Computed values

## Bi2O2Te (I4/mmm), in the Bi2O2Se lattice
PBE results
lowest zone-center optical phonon frequency (negative if imaginary): 77.52 cm⁻¹

## Pb2ZrTiO6 (I4mm)
r2SCAN results
volumetric mass density: 7.950 g/cm^3
mean NN distance: 2.054 angstrom
unit-cell parameter a: 5.693 angstrom
unit cell dimension c: 8.371 angstrom
closest interatomic contact involving lead: 2.546 angstrom

## WTaO4 (Pmn21), external pressure of 12 GPa
MACE-MPA-0 (machine-learned potential) results
volume per atom: 11.8 Å³/atom

## SbB2As3 (Cmc21), at 16 GPa
r2SCAN results
unit-cell parameter a: 3.124 angstrom
unit-cell parameter b: 22.31 angstrom
unit cell dimension c: 5.461 angstrom
volumetric mass density: 6.425 g/cm^3
mean NN distance: 2.080 angstrom
Sb-site bond length averaged over the 4 nearest neighbours: 2.824 angstrom

## NiAs-type ScTe (P63/mmc), starting model isostructural with NiAs
PBE results
calculated E_gap: 0.00 eV

## YVAs2 (P4/mmm), -1.5% biaxial strain parallel to (001)
LDA results
net magnetic moment μ: 0.00 μB per atom

## LaRh2InPb (I4mm)
PBEsol results
D(E) averaged from about 0.2 eV below to about 0.2 eV above EF: 0.587 states/eV per atom

## Zn2ScAl3O8 (Cm)
SevenNet-l3i5 (machine-learned potential) results
formation enthalpy: -2.61 eV atom⁻¹

## Cu2PbGeSe4 (I-4), -4.5% biaxial strain parallel to (001)
PBE results
strain-induced change in total energy: 16.12 meV atom⁻¹
average of the two in-plane principal stresses (tension taken as positive): -2.269 GPa

## HfCo2PdSi4 (Pm), -1.5% biaxial strain parallel to (010)
PBE results
distance from silicon to the furthest atom in its first coordination sphere: 3.057 angstrom
strain perpendicular to the (010) plane: 2.189 %

## In3GaAs3Bi (Amm2)
PBEsol results
VRH shear modulus G: 20.80 GPa
VRH-averaged elastic modulus E: 54.69 GPa
Poisson's ratio (Voigt–Reuss–Hill average): 0.315
polycrystalline longitudinal sound velocity: 3.566 km/s
aggregate shear-wave velocity VS: 1.853 km/s
elastic Debye temperature θD: 200.8 K

## LaPb2 (P6/mmm)
PET-OMat-S (machine-learned potential) results
lowest zone-center optical phonon frequency (negative if imaginary): -46.96 cm⁻¹

## Fe4CoNi3 (P4mm)
MEAM (force field) results
bulk elastic modulus: 181 GPa

## TaNbN (P3m1), +1% uniaxial strain along [0001]
r2SCAN results
calculated E_gap: 0.00 eV

## Al3P2As (P3m1)
PET-OMAD-S (machine-learned potential) results
lowest zone-center optical phonon frequency (negative if imaginary): 70.89 cm⁻¹

## 4H-SiC (P63mc), +1% uniaxial strain parallel to [11-20]
PBEsol results
lowest zone-center optical phonon frequency (negative if imaginary): 187.2 cm⁻¹